Calculated properties

formula	space group	case	functional	result
CoSn(PO4)2	P21/m	-	r²SCAN+U	net spin moment 0.00 μ_B/atom
Cu2HgSiTe2Se2	Fmm2	-	HSE06 hybrid DFT	calculated direct band gap 0.83 eV; calculated E_gap with SO coupling 0.58 eV
Rb2MgSnTe4	I-42m	-	r²SCAN+rVV10	lattice thermal conductivity κ_a at 300 K from r2SCAN BTE calculations 0.92 W m⁻¹ K⁻¹; b-axis lattice thermal conductivity at 300 K from the Boltzmann transport equation with r2SCAN 0.92 W m⁻¹ K⁻¹; κ_L,c(300 K) from DFT (r2SCAN) + phonon BTE 1.78 W m⁻¹ K⁻¹; κ-weighted median phonon MFP (r2SCAN, BTE, 300 K) 14.7 nm; average lattice thermal conductivity κ_L at 300 K without isotope scattering (Boltzmann transport equation, r2SCAN) 1.23 W m⁻¹ K⁻¹; 4ph scattering rate Γ_4ph normalised by the total rate for heat-carrying modes at 300 K (BTE with r2SCAN force constants) 12.0 %
Fe7Ti5O18	P1	-	r²SCAN+U+rVV10	calculated band gap 0.90 eV
PbIn2S4	C2/m	no spin	r2SCAN meta-GGA	calculated direct band gap 1.76 eV
GdNbRu2	Fm-3m	-	r2SCAN meta-GGA	maximum local magnetic moment 7.02 μ_B; magnetisation μ_0M 1.16 T; spin polarization ratio at the Fermi energy (absolute value) 18 %; energy by which FM order is favored over the best competing order 5 meV per magnetic atom
BeZnGe2As4	I-4	-	perturbation theory (r²SCAN)	optical dielectric constant (AMSET input) 12.2
β-TaON	P21/c	-	DD-r²SCANH with spin-orbit coupling	difference between the lowest direct and fundamental band gaps (E_dir − E_g) in DD-r2SCANH 0.22 eV